{"compound": "(Ba, Hf) co-substituted perovskite SrTiO3 (4 Ba on Sr sites and 4 Hf on Ti sites per 8 formula units)", "system": "one quasi-random cell, stress-free, space group Cc, pseudocubic axes a ≤ b ≤ c, single domain at 0 K and fixed strain", "method": "DFT (PBEsol)", "remark": "the same calculation in r2SCAN+rVV10 missed its lab check; omits the quantum motion that keeps real SrTiO3 non-polar", "min. principal dielectric constant (static)": 50.7, "middle eigenvalue of the static dielectric tensor": 50.8, "largest eigenvalue of the static dielectric tensor": 67.6}
{"compound": "perovskite-type KTaO3 in which niobium replaces 2 of the tantalum atoms in 8 formula units", "system": "one quasi-random cell, stress-free, space group P4mm, pseudocubic axes a ≤ b ≤ c, single domain at 0 K and fixed strain", "method": "DFT (LDA)", "remark": "the same calculation in r2SCAN+rVV10 missed its lab check; a very soft mode makes the permittivity uncertain along one axis; functionals disagree over twofold along one direction; functionals disagree on how polar it is; the cell is polar, so this may be a frozen ferroelectric's response; the soft mode is very sensitive to the pseudopotentials", "min. principal dielectric constant (static)": 144, "middle eigenvalue of the static dielectric tensor": 700, "largest eigenvalue of the static dielectric tensor": 700}
{"compound": "rutile cell of 16 TiO2 formula units with substitution of 1 V for Ti and 1 N for O", "system": "lowest arrangement found, stress-free, space group Cm, the ideal rutile cell's axes a ≤ b, single domain at 0 K and fixed strain", "method": "r2SCAN+rVV10 with PBEsol's Born charges and ε∞", "remark": "this method missed its lab check; the cell is polar, so this may be a frozen ferroelectric's response; undoped rutile TiO2 comes out much too soft", "min. principal dielectric constant (static)": 164, "middle eigenvalue of the static dielectric tensor": 245, "largest eigenvalue of the static dielectric tensor": 315}
{"compound": "rs-SrO (16-f.u. supercell, 2 Sr replaced with Be)", "system": "one quasi-random cell, stress-free, space group P-1, pseudocubic axes a ≤ b ≤ c, single domain at 0 K and fixed strain", "method": "DFT (LDA)", "remark": "the same calculation in r2SCAN+rVV10 missed its lab check", "min. principal dielectric constant (static)": 14.0, "middle eigenvalue of the static dielectric tensor": 14.6, "largest eigenvalue of the static dielectric tensor": 15.5}
{"compound": "anatase TiO2 with 1 Ga for Ti and 1 V for Ti in 16 formula units", "system": "lowest arrangement found, stress-free, space group P1, the ideal anatase cell's axes a ≤ b, single domain at 0 K and fixed strain", "method": "DFT (LDA)", "remark": "the same calculation in r2SCAN+rVV10 missed its lab check; the cell is polar, so this may be a frozen ferroelectric's response", "min. principal dielectric constant (static)": 28.4, "middle eigenvalue of the static dielectric tensor": 44.7, "largest eigenvalue of the static dielectric tensor": 58.3}
{"compound": "perovskite SrZrO3 with 2 In for Zr and 1 O vacancy in 8 formula units", "system": "lowest arrangement found, stress-free, space group Pm, pseudocubic axes a ≤ b ≤ c, single domain at 0 K and fixed strain", "method": "DFT (LDA)", "remark": "the same calculation in r2SCAN+rVV10 missed its lab check", "min. principal dielectric constant (static)": 23.1, "middle eigenvalue of the static dielectric tensor": 25.9, "largest eigenvalue of the static dielectric tensor": 30.0}